Calculated properties

AgHgSe (No. 12) by r2SCAN → magnetic moment per atom 0.00 μB per atom